Simulation summary

clean TiO2-terminated (001) surface of tetragonal SrTiO3, etch step *TiF3 + HF(g) → *TiF3-F + H (on 1 O), where F is shared with Ti, Sr and Sr (HF splitting its H-F bond; once the site has reacted with 3 HF), 1.21 nm² cell by HSE06-D3(BJ)//r2SCAN+rVV10 (remark: not checked against measurements) => energy of adsorption before the reaction step (negative if bound) -0.91 eV
fluorinated α-Al2O3 (0001) surface with an F coverage of 10.2 nm⁻², ligand transfer F* + B(CH3)3 → CH3* + BF(CH3)2, which hands CH3 to a top Al atom (originally bonded to 2 O and 2 F), 1.37 nm² cell by ωB97M-V//r2SCAN+rVV10 (remark: not checked against measurements; the starting site has a lower form) => energy of adsorption before the reaction step (negative if bound) -0.41 eV, ΔE_r from isolated reactants to desorbed products 0.04 eV, final-state energy before desorption, relative to the separated reactants -0.26 eV, E_des of the gaseous product 0.30 eV
clean adatom-covered Ge(111)-(2×2) surface, reaction AlCl3(g) → AlCl2* + Cl* (dissociative adsorption; AlCl2 goes to the Ge rest atom and Cl to the Ge adatom) at an adatom and the nearest rest atom (bare Ge and bare Ge), 1.66 nm² cell by r2SCAN+rVV10 (remark: not checked against measurements) => energy of adsorption before reaction, with negative values for bound states -1.63 eV, E_rxn (product vs. separated reactants) -0.76 eV
β-Si3N4(0001) with 6.0 NH2 and 6.0 NH per nm², reaction N-H* + Ni(iPr-amd)2 → N-Ni(iPr-amd)* + HiPr-amd (first ligand exchange; iPr-amd = N,N'-diisopropylacetamidinato), 1.50 nm² cell by ωB97M-V//r2SCAN+rVV10 (remark: not checked against measurements) => energy of adsorption before reaction, with negative values for bound states -1.06 eV, reaction energy after desorption of the gaseous product, relative to the separated reactants 0.73 eV, reaction energy from separated reactants to separated products, best site found -0.05 eV, product-complex energy relative to the separated reactants (products adsorbed, not yet desorbed) -0.70 eV, product desorption energy 1.44 eV